Formula & Symmetry & Theory & Result \\
\hline
PbH$_4$Se & Cmcm, orthorhombic & r2SCAN+rVV10 & centre of gravity of the occupied Se 4p states with respect to the top of the valence band -1.53 eV \\
Cs$_2$FeTiS$_4$ & Fddd, orthorhombic & r2SCAN+rVV10 & centre of gravity of the occupied S 3p states with respect to the top of the valence band -2.70 eV \\